Task: estimate the r2SCAN+rVV10 result for Ba3AsBr2 (space group Immm).
Answer: 5d-projected local density of states at the Fermi level per eV per barium atom 0.63, 4s-projected local density of states at the Fermi level per eV per arsenic atom 0.003, 4p-projected local density of states at the Fermi level per eV per arsenic atom 0.056 and 4p-projected local density of states at the Fermi level per eV per bromine atom 0.026